First-principles data

crystal; theory; remark; E_seg relative to the most stable bulk Cu site (negative = bound) [eV]
H diffusion along the Σ3 (112)[1-10] symmetric tilt grain boundary in fcc Cu; DFT-r2SCAN; this method missed its lab check; -0.07